Calculated properties

* gas-phase ion-pair formation e⁻ + GaH2(OEt) → GaH(OEt)⁺ + H⁻ + e⁻: CCSD(T)//ωB97X-D3(BJ) (remark: not checked against measurements) thermochemical threshold energy at 0 K 9.59 eV
* gas-phase ion-pair formation e⁻ + Fe(CO)4(SMe2) → Fe(CO)4⁻ + Me2S⁺ + e⁻: ωB97M-V//ωB97X-D3(BJ) (remark: not checked against measurements; the double hybrid and the other functionals disagree) thermochemical threshold energy at 0 K 7.70 eV
* electron-induced loss of a singly charged oxygen cation from gas-phase POF3 leaving neutral PF3 and 2 free electrons: B2GP-PLYP-D3(BJ)//ωB97X-D3(BJ) (remark: not checked against measurements) thermochemical threshold energy at 0 K 19.15 eV
* gas-phase dissociative ionization e⁻ + ReO(OMe) → Re(OMe)⁺ + O + 2 e⁻: ωB97M-V//ωB97X-D3(BJ) (remark: not checked against measurements) thermochemical threshold energy at 0 K 14.34 eV